DFT results

CsCl-type NiAl Σ3 (111)[11̄0] symmetric tilt boundary with Ag replacing Al, solute coverage 1.76 atoms/nm² | r2SCAN (remark: not checked against measurements) | segregation energy at the most favorable site relative to the corresponding bulk NiAl site, negative if segregating: -0.39 eV